Computed values

| formula | space group | case | method | remark | computed bandgap energy [eV] |
|---|---|---|---|---|---|
| TiGa2O5 | C2/c | +1.6% strain along [010], no Poisson relaxation | PBE0 | - | 4.63 |
| ZnKF3 fluoroperovskite | - | -2.4% [001] uniaxial strain | hybrid DFT (HSE06) | doubtful: the step to a band edge, which was taken from another method's bands, may not hold here | 5.97 |